Q: What does ωB97X-D3(BJ) give for a ligand-transfer intermediate in the gas-phase reaction Ga(C2H5)3 + Ga(CH3)3 → Ga(C2H5)2(CH3) + Ga(C2H5)(CH3)2 (singlet, containing both reactant and product bonds, off the reaction pathway)?
A: The bond distance d_Ga–C of the longer bond created by the reaction is 2.35 Å and the MBO of the longer Ga–C bond formed by the reaction is 0.35.

Q: What does r²SCAN+rVV10 give for the reaction Si-CH3 + H2S → Si-SH + CH4 of one molecule with one Si-CH3 bond in porous low-k organosilicate glass (SiCOH) with two methyl groups per three Si atoms (simulated as Si27C18O45H54) (site selected as typical, Si–C distance 1.84 Å, first shell of 3 O and 1 C for the attacked Si, 3 H and 1 Si for the leaving C, Si–C–neighbor angles 110°, 111°, 111°) (remark: the glass is a bond-switching model)?
A: The zero-point energy correction to the pre-reaction complex energy (relative to the free gas and the empty glass) is 0.05 eV, the transition-state ΔZPE with respect to the free molecule and the bare glass is 0.01 eV and the change in zero-point energy on reaction, from the free gas and the empty glass to the reacted glass and the free by-product is 0.07 eV.

Q: What does ωB97M-V//r²SCAN+rVV10 give for the reaction Ba* + 2 F* + CH3OH(g) → Ba vacancy + BaF(OCH3)(g) + HF(g) at a top Ba atom (originally bonded to 7 F) on BaF2(111) surface (1.48 nm² surface cell) (remark: r2SCAN+rVV10 missed its lab check on which materials etch)?
A: The overall reaction energy per atom removed is 6.94 eV.

Task: estimate the r2SCAN result for an additional H atom in a-W2C (not ZPE-corrected, lowest-energy site of one cell, surrounding W atoms at 1.88, 1.93 and 2.00 Å) (remark: not checked against measurements; a learned potential made the glass).
Answer: solution energy per atom at the most stable site relative to H2 gas 0.01 eV

Task: estimate the optB88-vdW//rev-vdW-DF2 result for Ru(acac)2(CO)2 adsorbed on Al/Ru-terminated RuAl(110) (acac: acetylacetonate) (remark: the same calculation in rev-vdW-DF2 missed its lab check on binding energies).
Answer: ΔG_ads (harmonic approximation, 200 °C, 10 Pa) -1.34 eV, ΔG_ads (harmonic approximation, 300 °C, 10 Pa) -0.96 eV and ΔG_ads (harmonic approximation, 400 °C, 10 Pa) -0.59 eV

Q: What does one-shot HSE06 on r²SCAN+rVV10 orbitals and geometries give for an unsupported 2-cation-layer Hf0.5Zr0.5O2 (001) slab cleaved from the tetragonal P42/nmc phase (hkl relative to a 3.6 Å × 3.6 Å × 5.2 Å cell, alternating Hf and Zr cation planes, each surface covered with 2 H2O per 26 Å² cell) (remark: not checked against measurements; it may have no barrier to the lower form; the bare film was held to its symmetry; sensitive to the arrangement of H; only metastable)?
A: The change in ionization potential relative to the bare film (from the bulk VBM, averaged over both surfaces) is -1.78 eV.

Q: What does r²SCAN+rVV10 on rev-vdW-DF2 geometries give for an ordered monolayer of the alcohol C12H26O (R-OH → RO* + ½ H2, R = dodecyl) on bare Al(111) (remark: not checked against measurements; a thicker slab binds a little more weakly; a small difference, which magnifies errors)?
A: The grafting energy per additional molecule between grafting densities of 3.63 and 4.15 nm⁻² (negative = favourable) is -2.5 eV and the grafting energy per additional molecule between grafting densities of 4.15 and 4.84 nm⁻² (negative = favourable) is -1.8 eV.

Task: estimate the DD-RSH-CAM result for the point defect Si_Te in cubic ordered Mg0.75Cd0.25Te (P-43m, cubic) (ordered alloy).
Answer: nearest-neighbor Si-Te distance (charge state +4) 2.64 Å, distance of the Si atom from the lattice site, charge +4 2.39 Å, nearest-neighbor Si-Cd distance (charge state +2) 2.49 Å, distance of the Si atom from the lattice site, charge +2 2.34 Å, nearest-neighbor Si-Cd distance (charge state 0) 2.60 Å and distance of the Si atom from the lattice site, charge 0 0.10 Å

Task: estimate the r2SCAN result for Sc-doped Σ9 (221)[1-10] symmetric tilt grain boundary in bcc Mo (Mo substitutional site, 1.1 Å off the boundary plane, 1 solute/0.89 nm²) (remark: this method missed its lab check).
Answer: energy of the segregated solute minus that of the solute on a substitutional site in bulk Mo -0.35 eV

Task: estimate the r2SCAN result for a Ga atom (bonded to 4 O; 3.28 Å from the defect) at an O vacancy (charge 0; the missing O was bonded to 1 In, 1 Ga and 1 Zn; nearest metals Ga at 1.5 Å, In at 1.8 Å, Zn at 2.5 Å, Ga at 3.3 Å and Ga at 3.5 Å) in amorphous 1:4:1 indium-gallium-zinc oxide (remark: not checked against measurements; a learned potential made the glass; with the core hole its sign may differ).
Answer: initial-state gallium 1s core-electron binding energy minus its mean value in the film without defects -0.04 eV and defect-induced initial-state shift in the Ga 1s binding energy of the same atom 0.08 eV

Q: What does harmonic transition-state theory on optB88-vdW//rev-vdW-DF2 give for the reaction Si3H8* → SiH3SiH2SiH2* + H* on Co/Si-terminated CoSi(100) precovered with 1.9 (Cp) per nm² (1.56 nm² cell) (remark: the same calculation in rev-vdW-DF2 missed its lab check on clean surfaces' barriers; an adsorbate has partly split)?
A: The log10 of the reverse rate coefficient in s⁻¹ per surface site at 300 °C, for unit coverages of the reacting species is 7.8.

Task: estimate the PBE0-D3(BJ)//ωB97X-D3(BJ) result for the reactant complex of the gas-phase abstraction Pt(acac)2 + Cl → Pt(CH3C(O)CHC(CH2)O)(acac) + HCl (doublet; acac: acetylacetonate) (remark: not checked against measurements).
Answer: enthalpy change from the free reactants at 298 K -131.4 kJ/mol

Task: estimate the rev-vdW-DF2//r²SCAN+rVV10 result for CH4 on α-cristobalite SiO2(101) with 4.9 OCH3/nm² (molecular adsorbate, areal density 0.61 nm⁻²) (remark: not checked against measurements).
Answer: adsorption energy E_ads (negative = exothermic) -0.11 eV

Task: estimate the RPBE//rev-vdW-DF2 result for the reaction Rh(acac)(CO)2* → Rh(CO)2* + acac* on Rh(211) precovered with 7.9 O per nm² (1.78 nm² cell, acac: acetylacetonate) (remark: the surface itself rearranges; DFT didn't follow the whole path; it binds differently on the clean surface).
Answer: transition-state energy relative to that on the clean surface, both referenced to the gas phase 2.94 eV

Task: estimate the HSE06 ΔSCF on r²SCAN+rVV10 geometries result for an F atom (in F5Mo; bonded to Mo, and to 2 La of the surface; F-Mo 2.07 Å, F-surface La 2.70 to 2.71 Å) of reacted MoF6 (split into F5MoO (with O from the slab, on La) and F (on La)) on hexagonal La2O3 with a bare (0001) surface (coverage 0.83 × 10¹⁴ cm⁻²) (remark: not checked against measurements; other products may be lower; a little less sure, as it converged slowly).
Answer: F 1s binding energy minus that of F bonded to Mo in gaseous MoF6 -3.41 eV

Task: estimate the r²SCAN+rVV10 result for a shorted capacitor of wurtzite AlN (0001) on Pt(111) and under Ti-ended TiN(111) (8 cation planes thick, fcc Pt and rock-salt TiN strained to fit the film, abrupt single-domain model, polarized toward the top interface, at the interface that the polarization points toward) (remark: not checked against measurements; an electrode reconstructed; the film reconstructed here).
Answer: area-normalised count of contacts from film aluminum to electrode titanium 36.0 per nm², shortest distance from a film aluminum atom to an electrode titanium atom 2.87 Å and average Al(film)–Ti(electrode) contact distance 2.87 Å

Q: What does PBEsol on HSE06 geometries give for the model's only O atom bonded to two Hf, one Ga and one Zn in the amorphous HfO2 in a stack of amorphous InGa3Zn2O8 capped with amorphous HfO2 (remark: atoms' shifts narrowly missed their lab check; one small model of the interface)?
A: The O 1s initial-state CLS with respect to the average line position in the a-HfO2 interior is 0.69 eV.

Task: estimate the PBEsol on HSE06 geometries result for Sn_Ga-V_As in GaAs (gallium arsenide) (charge +1, spin 1/2, about Cs symmetry, nucleus: As with 3 Ga at 2.44 to 2.46 Å and 1 Sn at 2.73 Å, 5.99 Å from the atom with the most spin) (remark: this charge is never the stable one).
Answer: quadrupole coupling constant e²qQ/h of ⁷⁵As 28.1 MHz and Voronoi spin population of the atom 0.072 electrons

Task: estimate the r²SCAN molecular dynamics result for one impact of a neutral 50 eV Ar atom on H-terminated Si(100)-(2×1) (one H per dimer atom) (incident at 75° from the normal, on a line that passes 1.61 Å from H 1.4 Å above the top and 0.75 Å from H 1.4 Å above the top, slab at 0 K) (remark: one trajectory, not a mean).
Answer: largest depth attained by Ar along the inward normal from the uppermost host atom (negative above it) -1.79 Å, minimum projectile–H distance along the trajectory 1.72 Å, minimum projectile–Si distance along the trajectory 2.01 Å, maximum Si recoil energy in the slab 1.15 eV and maximum H recoil energy in the slab 2.83 eV

Q: What does r2SCAN give for an O atom (bonded to 2 Ga; 3.71 Å from the defect) at an O vacancy holding one H (charge +1; as H on metal; the missing O was bonded to 3 Ga; nearest metals Ga at 1.7 Å, Ga at 2.1 Å, Ga at 2.3 Å, Ga at 3.3 Å and Ga at 3.3 Å) in amorphous-phase Ga2O3 (remark: such values missed their lab check; a learned potential made the glass)?
A: The ¹⁷O quadrupole coupling C_Q (eQV_zz/h) is 5.93 MHz and the EFG asymmetry parameter η is 0.73.

Task: estimate the HSE06 on r²SCAN geometries result for an O atom (bonded to 4 In; 3.75 Å from the defect) at interstitial H (charge -1; as a hydroxyl; nearest metals Zn at 2.6 Å, In at 2.7 Å, In at 3.0 Å, In at 3.1 Å and In at 3.1 Å) in amorphous 2:1:1 indium-gallium-zinc oxide (remark: such values missed their lab check; a learned potential made the glass; metals trap two of the electrons, and in HSE06 such forms are almost never as stable as charge +1; includes a lasting rearrangement of the glass).
Answer: ¹⁷O quadrupole coupling C_Q (eQV_zz/h) 1.22 MHz

Task: estimate the HSE06 result for the point defect Tc_Al in α-alumina (charge +3, spin 1/2, about C1 symmetry, nucleus: Tc with 6 O at 1.76 to 1.97 Å, part of the defect and with the most spin) (remark: transition-metal guests' couplings missed their lab check; the orbital term is left out, and may be large).
Answer: ⁹⁹Tc dipolar hyperfine constant b (A∥ = a + 2b) -135 MHz

Q: What does harmonic transition-state theory on RPBE//rev-vdW-DF2 give for the reaction SiBr3N(CH3)2* → SiBr2N(CH3)2* + Br* on Si-terminated ZrSi2(021) (axes c < a < b) (remark: the reactant is unbound in this method, so this means little)?
A: The 200 °C forward rate constant, log10(k/s⁻¹) is 6.7, the 300 °C forward rate constant, log10(k/s⁻¹) is 7.7 and the 400 °C forward rate constant, log10(k/s⁻¹) is 8.4.

Task: estimate the DD-RSH-CAM result for the point defect Sr_Zn in zinc-blende ZnS (remark: not converged with the cell's size).
Answer: (0/+) thermodynamic transition level above the valence band edge 0.62 eV and donor ionization energy (0/+) 3.48 eV